Calculations on ZrGe2O6 [P-31m] (+6.75% shear strain between [11-20] and [0001]) with PBEsol (remark: without LO-TO splitting) yield a top optical phonon of 778 cm⁻¹.

Calculations on NiMoO₃ [R-3, No. 148] with HSE06 (remark: doubtful: the run may have ended in a false, metastable or unconverged electronic or spin state) yield a net moment of 0.2 μB per atom.

With PET-OMAD-S (machine-learned potential), we obtain for TaPt₂ [Immm, No. 71] (remark: without LO-TO splitting) a top optical phonon of 172 cm⁻¹.

Calculations on Na₂Li₄PSb [Pmm2, No. 25] with PBEsol+D4 (remark: doubtful: it relaxed to a cell whose proportions differ from the given one's by over 8%) yield a bulk modulus of 18 GPa.

Calculations on TaVMn [Imma] with LDA yield a density of states within about 0.2 eV of the Fermi level of 1.080 states/eV per atom.

Calculations on ScPd₂ [Fddd, No. 70] with r²SCAN+rVV10 yield a density of states within about 0.2 eV of the Fermi level of 0.445 states/eV per atom.

With r²SCAN, we obtain for Sr₃La₃P₃TeSe₂ [Cm, No. 8] a mean electronic relative permittivity of 7.464 and a long-wavelength refractive index (mean over directions) of 2.732.

With rVV10, we obtain for Sn₃PtS₄Se₂Te₂ [P1, No. 1] (remark: without LO-TO splitting) a top optical phonon of 271 cm⁻¹.

With r²SCAN, we obtain for HgSn₂Se₂Te [P3m1, No. 156] a density of 7.276 g/cm³, a mean distance to the nearest neighbour of 2.987 Å, a lattice constant a of 4.305 Å, a lattice constant c of 10.29 Å and a mean distance from the Hg site to its 6 nearest neighbours of 3.016 Å.

With LDA, we obtain for ZrVNi₂Ge₄ [P4mm, No. 99] (on the lattice of ZrTiNi2Ge4) a net moment of 0.0 μB per atom.

Calculations on La₂Pt₂SbAs [C2/m, No. 12] with MS0 yield an energy of formation of -1.3 eV per atom.

Calculations on In₂AlAs₃ [Cm, No. 8] with rev-vdW-DF2 yield a volume of 23 Å³ per atom.